Simulation summary

| formula | case | method | remark | breaking Ir-O bond distance at the TS [angstrom] | ν_imag of the transition state (magnitude, slab frozen) [cm^-1] | net Bader charge of the adsorbate at the transition state [e] | ΔE_ZPE‡ for the forward reaction [eV] |
|---|---|---|---|---|---|---|---|
| IrO–acac bond cleavage in IrO(acac)*, leaving IrO* and acac*, on Ir(100) | acac: acetylacetonate | rev-vdW-DF2 | the barrier may be too low, as DFT didn't follow the whole path | 2.79 | 51 | -1.06 | -0.02 |